Within r2SCAN, YAlSi2 (P-3m1) is found to have a formation energy of -0.5 eV per atom.
Within rVV10, a sheet of CaPb2Br6 (C2/m) (1 layer) is found to have a formation energy of -1.5 eV per atom.
Within r2SCAN+D3(BJ), Zn2TiO4 (P4322) is found to have a formation energy of -2.4 eV per atom. Experiment gives it a formation enthalpy of -1649.8 kJ/mol (tetragonal, 298 K).
La2Au (Pnma) was studied in PET-OMAD-S (machine-learned potential), where its formation energy equals -0.7 eV per atom.
Within PBEsol, Cu3SnSb (P21/m) is found to have a formation energy of 0.1 eV per atom.
Co2AgCu (R3m) was studied in HSE06 (remark: doubtful: it includes the strain energy of another functional's geometry), where its formation energy equals 0.2 eV per atom.
Within PBEsol, Nb4Co6SiGe (P-6m2) is found to have a formation energy of -0.5 eV per atom.
Within HSE06, NiAg2Al5 (R3m) (remark: doubtful: it includes the strain energy of another functional's geometry) is found to have a formation energy of 0.0 eV per atom.
Within WC, Ca3Y (P4/nmm) (remark: doubtful: it includes the strain energy of another functional's geometry) is found to have a formation energy of 0.1 eV per atom.
Within HSE06, Cd3SeTe2 (Cc) is found to have a formation energy of -0.6 eV per atom.
TiV6Mn2 (C2/m) was studied in MACE-MPA-0 (machine-learned potential), where its formation energy equals -0.2 eV per atom.
BaCaAl4Se4Te4 (C222) was studied in r2SCAN+D3(BJ) (remark: doubtful: it includes the strain energy of another functional's geometry), where its formation energy equals -1.2 eV per atom.
Within PBEsol, RuIr2NiAl4 (P4mm) is found to have a formation energy of -0.8 eV per atom.
Within SevenNet-l3i5 (machine-learned potential), Mg2Ge2P3Sb (C2) is found to have a formation energy of -0.2 eV per atom.
HfTaIr6 (Fm-3m) was studied in revTPSS (remark: doubtful: it includes the strain energy of another functional's geometry), where its formation energy equals -0.8 eV per atom.
Sc4CS3 (Cmmm) was studied in TM (remark: doubtful: it includes the strain energy of another functional's geometry), where its formation energy equals -1.8 eV per atom.